Relaxed structures from a DFT study of the reaction GeH3SiH3(g) → GeH2SiH3* + H* (dissociative adsorption) at neighbouring atoms of two dimers in one row (bare Si and bare Si) on otherwise H-covered Si(001)-2×1

They can include metastable forms and reference structures, such as a clean host or a free molecule. Learned potentials proposed many of the starting structures, and made any amorphous part.

A slab (GeH52Si113), relaxed in r2SCAN+rVV10 with the first 64 atoms held:
166
Lattice="15.3748 0 0 0 15.3748 0 0 0 27.5" pbc="T T F"
H 1.922 0.789 6
H 5.766 0.789 6
H 9.609 0.789 6
H 13.453 0.789 6
H 1.922 3.055 6
H 5.766 3.055 6
H 9.609 3.055 6
H 13.453 3.055 6
H 1.922 4.633 6
H 5.766 4.633 6
H 9.609 4.633 6
H 13.453 4.633 6
H 1.922 6.899 6
H 5.766 6.899 6
H 9.609 6.899 6
H 13.453 6.899 6
H 1.922 8.476 6
H 5.766 8.476 6
H 9.609 8.476 6
H 13.453 8.476 6
H 1.922 10.742 6
H 5.766 10.742 6
H 9.609 10.742 6
H 13.453 10.742 6
H 1.922 12.32 6
H 5.766 12.32 6
H 9.609 12.32 6
H 13.453 12.32 6
H 1.922 14.586 6
H 5.766 14.586 6
H 9.609 14.586 6
H 13.453 14.586 6
Si 1.922 1.922 6.968
Si 5.766 1.922 6.968
Si 9.609 1.922 6.968
Si 13.453 1.922 6.968
Si 1.922 5.766 6.968
Si 5.766 5.766 6.968
Si 9.609 5.766 6.968
Si 13.453 5.766 6.968
Si 1.922 9.609 6.968
Si 5.766 9.609 6.968
Si 9.609 9.609 6.968
Si 13.453 9.609 6.968
Si 1.922 13.453 6.968
Si 5.766 13.453 6.968
Si 9.609 13.453 6.968
Si 13.453 13.453 6.968
Si 0 1.922 8.327
Si 3.844 1.922 8.327
Si 7.687 1.922 8.327
Si 11.531 1.922 8.327
Si 0 5.766 8.327
Si 3.844 5.766 8.327
Si 7.687 5.766 8.327
Si 11.531 5.766 8.327
Si 0 9.609 8.327
Si 3.844 9.609 8.327
Si 7.687 9.609 8.327
Si 11.531 9.609 8.327
Si 0 13.453 8.327
Si 3.844 13.453 8.327
Si 7.687 13.453 8.327
Si 11.531 13.453 8.327
Si 7.656 0 9.688
Si 11.56 0 9.685
Si 15.34 0 9.684
Si 3.873 3.843 9.681
Si 7.651 3.844 9.683
Si 11.562 3.846 9.685
Si 15.341 3.843 9.681
Si 3.879 7.688 9.684
Si 7.656 7.687 9.684
Si 11.569 7.684 9.678
Si 15.345 7.688 9.682
Si 3.876 11.533 9.682
Si 7.652 11.531 9.686
Si 11.561 11.531 9.685
Si 15.341 11.532 9.683
Si 3.883 15.373 9.69
Si 1.922 -0.001 10.955
Si 1.92 3.841 10.957
Si 9.603 3.836 10.961
Si 1.924 7.691 10.958
Si 9.616 7.693 10.951
Si 1.921 11.534 10.956
Si 9.606 11.541 10.962
Si 9.608 15.363 10.965
Si 5.761 3.835 11.122
Si 13.454 3.838 11.122
Si 5.768 7.698 11.128
Si 13.455 7.691 11.121
Si 5.759 11.542 11.125
Si 13.453 11.538 11.122
Si 5.773 15.362 11.14
Si 13.449 15.371 11.124
Si 1.921 1.92 12.274
Si 9.607 1.914 12.276
Si 1.919 5.766 12.269
Si 9.619 5.773 12.269
Si 1.924 9.614 12.275
Si 9.624 9.609 12.269
Si 9.587 13.448 12.296
Si 1.92 13.455 12.274
Si 5.767 1.918 12.53
Si 13.45 1.918 12.526
Si 5.746 5.765 12.512
Si 13.464 5.763 12.513
Si 5.768 9.624 12.525
Si 13.455 9.615 12.518
Si 13.433 13.454 12.532
Si 5.796 13.444 12.558
Si 0.107 1.92 13.765
Si 3.734 1.919 13.768
Si 7.797 1.9 13.774
Si 11.42 1.908 13.769
Si 7.77 5.723 13.755
Si 0.11 5.765 13.766
Si 3.727 5.763 13.766
Si 11.439 5.753 13.757
Si 0.106 9.612 13.76
Si 3.736 9.621 13.774
Si 11.436 9.658 13.763
Si 7.8 9.767 13.754
Si 7.816 13.356 13.83
Si 11.404 13.432 13.777
Si 0.097 13.458 13.757
Si 3.739 13.455 13.762
Si 8.484 7.749 14.691
Si 10.867 7.704 14.934
Si 0.715 3.841 14.985
Si 3.123 3.841 14.986
Si 8.42 3.824 14.994
Si 10.826 3.837 14.985
Si 0.713 7.691 14.98
Si 3.121 7.69 14.978
Si 0.697 11.538 14.978
Si 3.1 11.545 14.983
Si 10.731 11.533 15.01
Si 8.391 15.338 14.986
Si 0.714 15.372 14.984
Si 3.122 15.371 14.986
Si 10.802 15.361 14.987
Si 8.312 11.511 15.274
H 5.525 9.851 16.14
H 7.964 7.86 16.317
H 11.404 11.518 16.346
H 0.178 -0.001 16.378
H 3.655 -0.001 16.381
H 7.876 0.01 16.389
H 11.343 0.002 16.38
H 0.18 3.846 16.379
H 3.658 3.848 16.38
H 7.879 3.857 16.386
H 11.357 3.852 16.381
H 0.184 7.689 16.377
H 3.651 7.673 16.376
H 11.238 7.686 16.381
H 0.164 11.533 16.373
H 3.603 11.561 16.391
Si 5.903 9.936 17.566
Ge 7.818 8.569 17.798
H 9.183 9.188 18.048
H 6.238 11.305 18.007
H 4.813 9.355 18.394
H 7.693 7.263 18.582

A slab (GeH52Si113), relaxed in r2SCAN+rVV10 with the first 64 atoms held:
166
Lattice="15.3748 0 0 0 15.3748 0 0 0 27.5" pbc="T T F"
H 1.922 0.789 6
H 5.766 0.789 6
H 9.609 0.789 6
H 13.453 0.789 6
H 1.922 3.055 6
H 5.766 3.055 6
H 9.609 3.055 6
H 13.453 3.055 6
H 1.922 4.633 6
H 5.766 4.633 6
H 9.609 4.633 6
H 13.453 4.633 6
H 1.922 6.899 6
H 5.766 6.899 6
H 9.609 6.899 6
H 13.453 6.899 6
H 1.922 8.476 6
H 5.766 8.476 6
H 9.609 8.476 6
H 13.453 8.476 6
H 1.922 10.742 6
H 5.766 10.742 6
H 9.609 10.742 6
H 13.453 10.742 6
H 1.922 12.32 6
H 5.766 12.32 6
H 9.609 12.32 6
H 13.453 12.32 6
H 1.922 14.586 6
H 5.766 14.586 6
H 9.609 14.586 6
H 13.453 14.586 6
Si 1.922 1.922 6.968
Si 5.766 1.922 6.968
Si 9.609 1.922 6.968
Si 13.453 1.922 6.968
Si 1.922 5.766 6.968
Si 5.766 5.766 6.968
Si 9.609 5.766 6.968
Si 13.453 5.766 6.968
Si 1.922 9.609 6.968
Si 5.766 9.609 6.968
Si 9.609 9.609 6.968
Si 13.453 9.609 6.968
Si 1.922 13.453 6.968
Si 5.766 13.453 6.968
Si 9.609 13.453 6.968
Si 13.453 13.453 6.968
Si 0 1.922 8.327
Si 3.844 1.922 8.327
Si 7.687 1.922 8.327
Si 11.531 1.922 8.327
Si 0 5.766 8.327
Si 3.844 5.766 8.327
Si 7.687 5.766 8.327
Si 11.531 5.766 8.327
Si 0 9.609 8.327
Si 3.844 9.609 8.327
Si 7.687 9.609 8.327
Si 11.531 9.609 8.327
Si 0 13.453 8.327
Si 3.844 13.453 8.327
Si 7.687 13.453 8.327
Si 11.531 13.453 8.327
Si 3.872 0.001 9.681
Si 7.651 -0.001 9.683
Si 15.34 0 9.682
Si 3.883 3.845 9.689
Si 7.656 3.843 9.687
Si 11.562 3.844 9.684
Si 15.34 3.845 9.685
Si 3.876 7.685 9.682
Si 7.653 7.688 9.686
Si 11.562 7.688 9.685
Si 15.341 7.687 9.684
Si 3.879 11.53 9.685
Si 7.657 11.532 9.684
Si 11.569 11.533 9.679
Si 15.344 11.531 9.684
Si 11.561 15.373 9.684
Si 1.919 0.004 10.958
Si 9.603 0.006 10.96
Si 1.923 3.849 10.956
Si 9.609 3.853 10.961
Si 1.922 7.685 10.956
Si 9.608 7.676 10.96
Si 1.924 11.53 10.959
Si 9.616 11.523 10.951
Si 5.759 0.009 11.121
Si 13.452 0.005 11.123
Si 5.772 3.855 11.137
Si 13.45 3.852 11.125
Si 5.759 7.674 11.123
Si 13.452 7.68 11.124
Si 5.769 11.522 11.128
Si 13.455 11.524 11.123
Si 1.918 1.927 12.271
Si 9.607 1.928 12.273
Si 1.924 5.767 12.278
Si 9.59 5.766 12.291
Si 1.925 9.607 12.274
Si 9.623 9.607 12.271
Si 9.618 13.444 12.268
Si 1.918 13.455 12.272
Si 5.766 1.924 12.528
Si 13.448 1.929 12.522
Si 13.435 5.768 12.538
Si 5.773 9.595 12.521
Si 13.452 9.6 12.524
Si 5.742 13.456 12.512
Si 13.459 13.452 12.513
Si 5.798 5.772 12.554
Si 0.103 1.931 13.761
Si 3.731 1.93 13.764
Si 7.797 1.941 13.77
Si 11.421 1.938 13.766
Si 0.103 5.768 13.764
Si 3.745 5.769 13.764
Si 11.402 5.789 13.778
Si 7.819 5.859 13.821
Si 7.799 9.428 13.754
Si 0.108 9.602 13.763
Si 3.742 9.6 13.765
Si 11.43 9.551 13.772
Si 0.104 13.455 13.763
Si 3.725 13.462 13.775
Si 7.768 13.488 13.752
Si 11.435 13.46 13.76
Si 8.477 11.455 14.669
Si 10.863 11.508 14.943
Si 0.701 0.007 14.979
Si 3.106 0.015 14.983
Si 8.428 0.016 14.984
Si 10.831 0.007 14.98
Si 0.716 3.849 14.985
Si 3.124 3.852 14.985
Si 8.39 3.878 14.981
Si 10.8 3.857 14.985
Si 0.717 7.685 14.989
Si 3.126 7.683 14.99
Si 10.712 7.679 15.017
Si 0.706 11.528 14.977
Si 3.112 11.526 14.97
Si 8.286 7.687 15.293
H 11.394 7.692 16.348
H 0.169 0.003 16.375
H 3.621 0.026 16.386
H 0.181 3.843 16.379
H 3.658 3.842 16.38
H 7.873 3.832 16.382
H 11.34 3.838 16.378
H 0.181 7.691 16.382
H 3.662 7.693 16.385
H 8.06 11.368 16.367
H 0.185 11.531 16.377
H 3.626 11.527 16.376
H 11.219 11.529 16.393
H 5.605 13.736 16.372
H 7.898 15.368 16.38
H 11.356 15.368 16.378
H 5.981 10.011 16.529
Ge 6.797 11.002 17.34
Si 5.852 13.141 17.704
H 7.495 10.327 18.513
H 4.588 12.992 18.461
H 6.824 13.954 18.472

A slab (GeH52Si113), relaxed in r2SCAN+rVV10 with the first 64 atoms held:
166
Lattice="15.3748 0 0 0 15.3748 0 0 0 27.5" pbc="T T F"
H 1.922 0.789 6
H 5.766 0.789 6
H 9.609 0.789 6
H 13.453 0.789 6
H 1.922 3.055 6
H 5.766 3.055 6
H 9.609 3.055 6
H 13.453 3.055 6
H 1.922 4.633 6
H 5.766 4.633 6
H 9.609 4.633 6
H 13.453 4.633 6
H 1.922 6.899 6
H 5.766 6.899 6
H 9.609 6.899 6
H 13.453 6.899 6
H 1.922 8.476 6
H 5.766 8.476 6
H 9.609 8.476 6
H 13.453 8.476 6
H 1.922 10.742 6
H 5.766 10.742 6
H 9.609 10.742 6
H 13.453 10.742 6
H 1.922 12.32 6
H 5.766 12.32 6
H 9.609 12.32 6
H 13.453 12.32 6
H 1.922 14.586 6
H 5.766 14.586 6
H 9.609 14.586 6
H 13.453 14.586 6
Si 1.922 1.922 6.968
Si 5.766 1.922 6.968
Si 9.609 1.922 6.968
Si 13.453 1.922 6.968
Si 1.922 5.766 6.968
Si 5.766 5.766 6.968
Si 9.609 5.766 6.968
Si 13.453 5.766 6.968
Si 1.922 9.609 6.968
Si 5.766 9.609 6.968
Si 9.609 9.609 6.968
Si 13.453 9.609 6.968
Si 1.922 13.453 6.968
Si 5.766 13.453 6.968
Si 9.609 13.453 6.968
Si 13.453 13.453 6.968
Si 0 1.922 8.327
Si 3.844 1.922 8.327
Si 7.687 1.922 8.327
Si 11.531 1.922 8.327
Si 0 5.766 8.327
Si 3.844 5.766 8.327
Si 7.687 5.766 8.327
Si 11.531 5.766 8.327
Si 0 9.609 8.327
Si 3.844 9.609 8.327
Si 7.687 9.609 8.327
Si 11.531 9.609 8.327
Si 0 13.453 8.327
Si 3.844 13.453 8.327
Si 7.687 13.453 8.327
Si 11.531 13.453 8.327
Si 7.656 0 9.687
Si 11.562 0 9.684
Si 15.34 -0.001 9.685
Si 3.872 3.843 9.681
Si 7.651 3.845 9.683
Si 11.561 3.846 9.685
Si 15.34 3.843 9.682
Si 3.879 7.688 9.684
Si 7.657 7.687 9.684
Si 11.569 7.685 9.679
Si 15.344 7.688 9.684
Si 3.876 11.533 9.682
Si 7.653 11.531 9.686
Si 11.562 11.531 9.685
Si 15.341 11.532 9.684
Si 3.883 15.373 9.689
Si 1.919 3.84 10.958
Si 9.602 3.838 10.96
Si 1.924 7.689 10.959
Si 9.617 7.696 10.951
Si 1.922 11.533 10.957
Si 9.609 11.543 10.96
Si 1.923 15.37 10.956
Si 9.609 15.365 10.961
Si 5.759 3.835 11.121
Si 13.451 3.838 11.123
Si 5.769 7.697 11.127
Si 13.454 7.695 11.124
Si 5.759 11.544 11.123
Si 13.453 11.538 11.124
Si 5.773 15.363 11.138
Si 13.45 15.367 11.125
Si 1.919 1.917 12.272
Si 9.607 1.916 12.274
Si 1.918 5.763 12.272
Si 9.617 5.775 12.269
Si 1.925 9.612 12.274
Si 9.624 9.613 12.269
Si 1.924 13.451 12.278
Si 9.59 13.452 12.292
Si 5.766 1.919 12.529
Si 13.448 1.915 12.523
Si 5.742 5.763 12.511
Si 13.458 5.766 12.513
Si 5.772 9.623 12.519
Si 13.452 9.619 12.525
Si 13.435 13.451 12.538
Si 5.799 13.446 12.555
Si 7.8 9.791 13.749
Si 0.103 1.913 13.762
Si 3.732 1.913 13.764
Si 7.796 1.902 13.77
Si 11.42 1.907 13.766
Si 7.766 5.73 13.754
Si 0.104 5.763 13.764
Si 3.725 5.757 13.774
Si 11.434 5.759 13.761
Si 0.108 9.617 13.763
Si 3.742 9.619 13.766
Si 11.43 9.668 13.772
Si 3.745 13.45 13.764
Si 7.819 13.357 13.823
Si 11.402 13.43 13.778
Si 0.103 13.45 13.764
Si 8.475 7.766 14.665
Si 10.862 7.712 14.943
Si 0.702 3.837 14.98
Si 3.107 3.83 14.983
Si 8.427 3.827 14.985
Si 10.83 3.837 14.98
Si 0.706 7.69 14.977
Si 3.112 7.692 14.97
Si 0.717 11.533 14.989
Si 3.126 11.536 14.99
Si 10.712 11.54 15.017
Si 8.39 15.34 14.982
Si 0.716 15.369 14.985
Si 3.124 15.367 14.985
Si 10.8 15.362 14.986
Si 8.286 11.527 15.294
H 11.395 11.528 16.348
H 0.181 0 16.379
H 3.658 0.002 16.38
H 7.873 0.011 16.383
H 11.34 0.006 16.378
H 0.172 3.841 16.376
H 3.623 3.821 16.385
H 7.896 3.849 16.381
H 11.354 3.852 16.379
H 5.608 5.486 16.408
H 0.185 7.687 16.377
H 3.626 7.689 16.377
H 11.214 7.691 16.394
H 8.062 7.869 16.363
H 0.18 11.527 16.382
H 3.662 11.527 16.385
H 5.967 9.208 16.469
Ge 6.789 8.25 17.314
Si 5.866 6.11 17.725
H 6.855 5.322 18.496
H 4.61 6.262 18.496
H 7.463 8.963 18.477
